Simulation summary

* an O vacancy with added 2 H near the interface of amorphous SiO2 on amorphous InGaZnO4 (model 2), 0.5 Å into the amorphous InGaZnO4 from interface 1: r²SCAN (remark: one site in one model; includes a wider rearrangement of the stack; a lower structure may be missing; the passivant doesn't stay bonded at the defect; a nearby site is lower; a lower state of another sort isn't counted; an unsure charge correction; not checked against measurements) interstitial-H binding energy (positive if bound) relative to 2 separate H_i 5.0 Å into amorphous SiO₂, Fermi energy at the a-InGaZnO₄ VBM 1.28 eV